Simulation summary

Formula & Space group & Method & Surface energy [J/m²] \\
\hline
(111)-oriented Mn2FeSi surface & No. 216 & DFT (PBEsol) & 3.17 \\
(01-11)-oriented FeCo2 surface & No. 164 & r2SCAN meta-GGA & 2.53 \\
(01-1)-oriented Mg7GeSb8F40 surface & No. 1 & r2SCAN meta-GGA & 0.40 \\
(010)-oriented ScRh3Ga2 surface & No. 65 & r2SCAN meta-GGA & 1.67 \\